Computed values

| compound | space group | case | functional | remark | result |
|---|---|---|---|---|---|
| hexagonal titanium zinc nitride Ti2ZnN | P63/mmc, No. 194 | calculated at 300 K | r2SCAN | - | median mean free path of heat-carrying phonons 23 nm; median group velocity of heat-carrying phonons 3.8 km s⁻¹; median τph (heat carriers) 6.0 ps |
| MgZrRhAl | F-43m | - | HSE06 | - | high-frequency dielectric constant 19.3; refractive index n 4.40; Δn 0.000; sub-bandgap reflectance 0.396; αe 13.6 Å³ per formula unit |
| beta-MoNi4 | - | calculated at 600 K | r2SCAN | - | frequency ω at which the normalized cumulative κL reaches 50% 142 cm^-1; frequency ω at which the normalized cumulative κL reaches 90% 211 cm^-1 |
| CaAl2As2O7 | R32 | - | r2SCAN | - | conduction-band Fröhlich electron–phonon coupling constant 3.85; binding energy of the electron polaron 251 meV; effective longitudinal optical phonon frequency 62 meV |
| monoclinic Ge(BF4)2 | C2, No. 5 | - | r²SCAN+rVV10 | without LO-TO splitting | top zone-centre optical mode 1220 cm^-1 |
| Sr2Mn2SnO8 | C2/m | at 300 K | r²SCAN+U | - | frequency ω at which the normalized cumulative κL reaches 50% 68 cm^-1; frequency ω at which the normalized cumulative κL reaches 90% 184 cm^-1 |
| orthorhombic indium gallium fluoride In3GaF6 | Fmmm, No. 69 | hole carriers | HSE06 + SOC | - | maximum PF/τ at 300 K 12 ×10¹⁰ W/(m K² s); maximum PF/τ at 600 K 26 ×10¹⁰ W/(m K² s); maximum PF/τ at 900 K 41 ×10¹⁰ W/(m K² s) |
| rhombohedral La-Mg-Ni compound La3MgNi8 | R3m, No. 160 | - | r2SCAN | - | ħω_p 2.0 eV; r.m.s. band velocity at the Fermi level 0.22 ×10⁶ m/s; ħω_ln 13 meV; ħω̄_2 16 meV; Eliashberg function moment 2∫ω α²F(ω) dω 67 meV²; phonon energy ħω where cumulative λ(ω) reaches λ/2 15 meV |
| Ba3GeO5 | P-43m | electrons | r²SCAN + SOC | - | maximum PF/τ at 300 K 2.7 ×10¹⁰ W/(m K² s); maximum PF/τ at 600 K 7.4 ×10¹⁰ W/(m K² s); maximum PF/τ at 900 K 13 ×10¹⁰ W/(m K² s) |
| cubic lanthanum yttrium oxide La3YO6 | Ia-3, No. 206 | - | r2SCAN | - | phonon free energy Fph(50 K) 50 meV per atom; phonon free energy Fph(100 K) 48 meV per atom; phonon free energy Fph(200 K) 36 meV per atom; phonon free energy Fph(298 K) 15 meV per atom; phonon free energy Fph(600 K) -88 meV per atom; phonon free energy Fph(1000 K) -282 meV per atom |
| orthorhombic calcium vanadium oxide CaV2O4 | C2221, No. 20 | - | r²SCAN+U and HSE06 | - | max. polar LO freq. 724 cm^-1 |
| TmVO3 | Pnma | - | r²SCAN+U | - | Tm RMS displacement per axis at 0 K 0.031 Å; V RMS displacement per axis at 0 K 0.035 Å; O RMS displacement per axis at 0 K 0.054 Å |
| tetragonal zinc chromium sulfide ZnCr5S8 | I-4m2, No. 119 | - | r2SCAN | - | phonon free energy Fph(50 K) 46 meV per atom; phonon free energy Fph(100 K) 44 meV per atom; phonon free energy Fph(200 K) 32 meV per atom; phonon free energy Fph(298 K) 11 meV per atom; phonon free energy Fph(600 K) -93 meV per atom; phonon free energy Fph(1000 K) -290 meV per atom |
| TaW3 | Fm-3m | W 4f core level, reference: tungsten, in space group 229 | r2SCAN | - | core-level binding energy referenced to the Fermi level 30.85 eV; chemical shift of the core level -0.55 eV; initial-state BE shift -0.53 eV; final-state contribution to the core-level shift -0.02 eV |
| tetragonal magnesium zinc selenide MgZnSe2 | P-4m2, No. 115 | - | r²SCAN+rVV10 | - | average vibrational frequency of the magnesium atoms 259 cm^-1; average vibrational frequency of the zinc atoms 142 cm^-1; average vibrational frequency of the selenium atoms 148 cm^-1 |
| monoclinic barium yttrium selenide Ba2YSe3 | C2/m, No. 12 | calculated at 600 K | r²SCAN+rVV10 | - | frequency ω at which the normalized cumulative κL reaches 50% 46 cm^-1; frequency ω at which the normalized cumulative κL reaches 90% 88 cm^-1 |
| orthorhombic lanthanum magnesium zinc sulfide La2MgZnS5 | Cmc21, No. 36 | conduction electrons | r²SCAN + SOC | - | maximum PF/τ at 300 K 4.0 ×10¹⁰ W/(m K² s); maximum PF/τ at 600 K 10 ×10¹⁰ W/(m K² s); maximum PF/τ at 900 K 16 ×10¹⁰ W/(m K² s) |
| tetragonal strontium tin nitride SrSnN2 | I-42d, No. 122 | - | r2SCAN | - | wavenumber of the most intense Raman band 492 cm^-1; area % of the strongest Raman peak 56; Raman scattering efficiency of the most intense mode 640 ×10⁻⁹ per cm per sr; total Raman scattering efficiency 1100 ×10⁻⁹ per cm per sr; average electronic permittivity εel 5.85 |
| monoclinic YSbSe3 | P21/m, No. 11 | calculated at 600 K | r²SCAN+rVV10 | - | wavenumber below which modes carry 50% of the heat in a polycrystal with 100 nm grains 41 cm^-1; wavenumber below which modes carry 90% of the heat in a polycrystal with 100 nm grains 103 cm^-1 |
| tetragonal scandium tin molybdenum oxide ScSnMoO6 | P42nm, No. 102 | calculated at 300 K | r²SCAN+U | - | lattice thermal conductivity along the a axis 13 W/(m K); lattice thermal conductivity along the b axis 13 W/(m K); phonon thermal conductivity parallel to c 13 W/(m K) |
| rhombohedral scandium indium sulfide ScInS2 | R-3m, No. 166 | - | HSE06 + SOC | - | Seebeck coefficient Sa of the undoped material at 600 K -102 μV/K; Seebeck coefficient Sa of the undoped material at 900 K -118 μV/K; thermopower S (undoped, c direction, 600 K) 493 μV/K; thermopower S (undoped, c direction, 900 K) 350 μV/K |
| monoclinic indium tantalum oxide InTaO4 | C2/m, No. 12 | - | r2SCAN | - | specific heat cv at 298 K 0.317 J/g·K |
| Ti6Ge5 | Ibam | - | r2SCAN | - | phonon free energy Fph(50 K) 38 meV per atom; phonon free energy Fph(100 K) 35 meV per atom; phonon free energy Fph(200 K) 21 meV per atom; phonon free energy Fph(298 K) -4 meV per atom; phonon free energy Fph(600 K) -121 meV per atom; phonon free energy Fph(1000 K) -336 meV per atom |
| orthorhombic GeS | Pnma, No. 62 | - | r²SCAN+rVV10 | - | r.m.s. amplitude of vibration of germanium parallel to the a axis at 298 K 0.118 Å; root mean square displacement (RMSD) of Ge along the crystallographic b axis at 298 K 0.104 Å; rms thermal displacement of Ge atoms parallel to c at 298 K 0.125 Å; r.m.s. amplitude of vibration of sulfur parallel to the a axis at 298 K 0.114 Å; root mean square displacement (RMSD) of S along the crystallographic b axis at 298 K 0.097 Å; rms thermal displacement of S atoms parallel to c at 298 K 0.121 Å |